DFT results

orthorhombic NiCoB$_2$ (100) (Pmn2$_1$, no. 31), t$_{film}$ = 8.9 Å / LDA / density of states at the Fermi level 0.582 states/eV per atom
rhombohedral CaSiGe (R3m, no. 160) / r2SCAN / ρ$_{calc}$ 3.367 g cm⁻³ / mean nearest-neighbour distance 2.680 Å / average distance from Si to its 3 nearest neighbors 2.475 Å / average distance from Ge to its 3 nearest neighbors 2.475 Å
cubic copper (111) (Fm$\bar{3}$m, no. 225), t$_{film}$ = 4.1 Å / PBE / computed band gap E$_g$ 0.00 eV [measured: bulk Cu (Fm-3m): band gap 0 eV (a metal, no gap)]
hexagonal indium monosulfide (P6$_3$/mmc, no. 194), 2D form, 2 ML / PBE+D3(BJ) / mean nearest-neighbour distance 2.532 Å / distance between the outermost atomic planes 13.28 Å / average layer-to-layer distance 8.102 Å
tetragonal B$_4$AsPSb$_2$ (P$\bar{4}$2m, no. 111) / LDA (remark: doubtful: it includes the strain energy of another functional's geometry) / enthalpy of mixing ΔH$_{mix}$ from the P$\bar{4}$m2 end members B$_2$AsSb and B$_2$PSb 1.095 meV per atom
K3P (P63/mmc), (0001) surface, 15.2 Å film / HSE06@PBE / EA 1.75 eV
TiRuV2O6 (R3) / PET-OMat-S (machine-learned potential) (remark: doubtful: the cell and its end members may not have kept one structure) / enthalpy of mixing ΔH$_{mix}$ from the R3c end members TiVO$_3$ and RuVO$_3$ 2.081 meV per atom
rhombohedral AlInSc$_2$O$_6$ (R3, no. 146), point defect Ti$_{\mathrm{Sc}}$ (site 1 of 2), on 1 of 8 sublattice sites / TPSS / total spin moment m$_s$ of the cell 1 μB / maximum site-projected spin moment 0.830 μB
tetragonal Cd$_2$SeS (P$\bar{4}$m2, no. 115) / PET-OMAD-S+D3(BJ) (machine-learned potential) / bulk elastic modulus 61 GPa
trigonal Pb$_3$CSe (P3m1, no. 156) / PBE / electronic DOS in a window of about ±0.2 eV centered on the Fermi energy 0.387 states/eV per atom
trigonal Hf$_2$TeSe$_3$ (P$\bar{3}$m1, no. 164), 2D form, 2 ML / r2SCAN+rVV10 / ionisation energy 5.29 eV
monoclinic In$_6$Se$_3$Te$_2$S (Cm, no. 8) / PBE+D3 / computed band gap E$_g$ 0.28 eV